Q: What does r²SCAN give for an O atom (bonded to 1 In, 1 Ga and 2 Zn; 3.17 Å from the defect) at interstitial H (charge -1; as a hydroxyl; nearest metals Ga at 2.4 Å, Zn at 2.5 Å, Zn at 2.9 Å, Zn at 2.9 Å and Ga at 3.1 Å) in InGaZnO₄ (amorphous, quench rate = 3 K/ps) (remark: such values missed their lab check; a learned potential made the glass; metals trap two of the electrons, and in HSE06 such forms are almost never as stable as charge +1)?
A: The oxygen-17 quadrupolar coupling C_Q is -3.17 MHz and the EFG asymmetry parameter η is 0.88.